crystal, case, method, net spin on the atom (in its Voronoi cell) [electrons]
4H-carborundum, "palladium substitutional on silicon, 4H polytype, charge +1, spin 1/2, on the hexagonal site of Si, about C3v symmetry, nucleus: Si with 4 C at 1.87 to 1.88 Å, 5.01 Å from the atom with the most spin, mean of 3 alike", r²SCAN on HSE06 geometries, 0.014
m-hafnium(IV) oxide, "complex formed by an oxygen vacancy and a scandium substitutional on hafnium, charge 0, spin 1/2, on the O site with 3 Hf at a mean 2.08 Å, about C1 symmetry, nucleus: Hf with 6 O at 2.04 to 2.22 Å, 3.43 Å from the atom with the most spin", PBEsol on HSE06 geometries, 0.202